When antimony substituting for hafnium (Sb_Hf) in hafnon (hafnium silicate) is calculated with r2SCAN meta-GGA, the number of singly occupied orbitals in the +1 charge state is 0.0, the number of singly occupied orbitals in the 0 charge state is 1 and the number of singly occupied orbitals in the -1 charge state is 0.0.
We ran r2SCAN meta-GGA on copper in an interstitial position (Cu_i) in rutile magnesium fluoride (space group P4_2/mnm) (remark: the spin is unsure; a lower state may be missing) and found that its number of singly occupied orbitals in the +3 charge state is 2, its number of singly occupied orbitals in the +2 charge state is 1, its number of singly occupied orbitals in the +1 charge state is 0.0, its number of singly occupied orbitals in the 0 charge state is 1, its number of singly occupied orbitals in the -1 charge state is 0.0 and its Cu local moment for q = +3 (PAW sphere) is 1.15 Bohr magnetons.
We ran r2SCAN meta-GGA on silicon substituting for fluorine (Si_F) in fluorite calcium fluoride (remark: the spin is unsure) and found that its number of singly occupied orbitals in the +5 charge state is 0.0, its number of singly occupied orbitals in the +3 charge state is 0.0, its number of singly occupied orbitals in the +2 charge state is 1, its number of singly occupied orbitals in the +1 charge state is 0.0, its number of singly occupied orbitals in the 0 charge state is 1 and its number of singly occupied orbitals in the -1 charge state is 2.
We ran r2SCAN meta-GGA on beryllium substituting for scandium (Be_Sc) in ordered Sc0.125Al0.875N (space group Cm) (chemically ordered alloy) and found that its number of singly occupied orbitals in the 0 charge state is 1 and its number of singly occupied orbitals in the -1 charge state is 0.0.
We ran r2SCAN meta-GGA on barium substituting for hafnium (Ba_Hf) in baddeleyite-type hafnium oxide and found that its number of singly occupied orbitals in the +4 charge state is 0.0, its number of singly occupied orbitals in the +2 charge state is 0.0, its number of singly occupied orbitals in the 0 charge state is 0.0, its number of singly occupied orbitals in the -1 charge state is 1 and its number of singly occupied orbitals in the -2 charge state is 0.0.
When sodium substituting for indium (Na_In) in indium antimonide is calculated with r2SCAN+rVV10, the number of singly occupied orbitals in the 0 charge state is 0.0, the number of singly occupied orbitals in the -1 charge state is 1 and the number of singly occupied orbitals in the -2 charge state is 0.0.
When antimony substituting for boron (Sb_B) in Al7BN8 (space group Cm) (chemically ordered alloy) is calculated with r2SCAN meta-GGA, the number of singly occupied orbitals in the +2 charge state is 0.0, the number of singly occupied orbitals in the +1 charge state is 1, the number of singly occupied orbitals in the 0 charge state is 0.0, the number of singly occupied orbitals in the -2 charge state is 0.0 and the Sb local moment for q = +1 (PAW sphere) is 0.17 Bohr magnetons.
We ran r2SCAN+rVV10 on antimony substituting for selenium (Sb_Se) in monoclinic arsenic triselenide (4e Wyckoff site, 2 As neighbours, mean distance 2.45 Å) and found that its number of singly occupied orbitals in the +3 charge state is 0.0, its number of singly occupied orbitals in the +1 charge state is 0.0, its number of singly occupied orbitals in the 0 charge state is 1, its number of singly occupied orbitals in the -1 charge state is 0.0 and its Sb local moment for q = 0 (PAW sphere) is 0.28 Bohr magnetons.
When lanthanum substituting for silicon (La_Si) in β-silicon nitride is calculated with r2SCAN meta-GGA (remark: the spin is unsure), the number of singly occupied orbitals in the 0 charge state is 1, the number of singly occupied orbitals in the -1 charge state is 0.0 and the La local moment for q = 0 (PAW sphere) is 0.00 Bohr magnetons.
When phosphorus substituting for lead (P_Pb) in tetragonal lead titanate is calculated with r2SCAN meta-GGA, the number of singly occupied orbitals in the +3 charge state is 0.0, the number of singly occupied orbitals in the +1 charge state is 0.0 and the number of singly occupied orbitals in the 0 charge state is 1.
We ran r2SCAN+rVV10 on nickel substituting for cadmium (Ni_Cd) in wurtzite cadmium sulfide and found that its number of singly occupied orbitals in the +1 charge state is 3, its number of singly occupied orbitals in the 0 charge state is 2, its number of singly occupied orbitals in the -1 charge state is 1, its Ni local moment for q = +1 (PAW sphere) is 1.55 Bohr magnetons, its Ni local moment for q = 0 (PAW sphere) is 1.48 Bohr magnetons and its Ni local moment for q = -1 (PAW sphere) is 0.94 Bohr magnetons.
When hydrogen in an interstitial position (H_i) in rutile titanium dioxide (space group P4_2/mnm) is calculated with r2SCAN meta-GGA, the number of singly occupied orbitals in the +1 charge state is 0.0 and the number of singly occupied orbitals in the 0 charge state is 1.
We ran r2SCAN+rVV10 on Nb on B's site in h-BN (space group P63/mmc) (remark: the spin is unsure) and found that its number of singly occupied orbitals in the +2 charge state is 0.0, its number of singly occupied orbitals in the +1 charge state is 1, its number of singly occupied orbitals in the 0 charge state is 2, its number of singly occupied orbitals in the -1 charge state is 1, its number of singly occupied orbitals in the -2 charge state is 0.0 and its Nb local moment for q = +1 (PAW sphere) is 0.71 Bohr magnetons.
When lithium substituting for zinc (Li_Zn) in indium gallium zinc oxide (space group R3m) is calculated with r2SCAN meta-GGA, the number of singly occupied orbitals in the +2 charge state is 1, the number of singly occupied orbitals in the +1 charge state is 0.0, the number of singly occupied orbitals in the 0 charge state is 1 and the number of singly occupied orbitals in the -1 charge state is 0.0.
We ran r2SCAN meta-GGA on tin substituting for titanium (Sn_Ti) in ordered PbZr0.5Ti0.5O3 (space group R3m) and found that its number of singly occupied orbitals in the +1 charge state is 1 and its number of singly occupied orbitals in the 0 charge state is 0.0.
When tantalum substituting for hafnium (Ta_Hf) in CdI2-type hafnium disulfide is calculated with r2SCAN+rVV10 (remark: the spin is unsure), the number of singly occupied orbitals in the +1 charge state is 0.0, the number of singly occupied orbitals in the 0 charge state is 1, the number of singly occupied orbitals in the -1 charge state is 2 and the Ta local moment for q = -1 (PAW sphere) is 0.70 Bohr magnetons.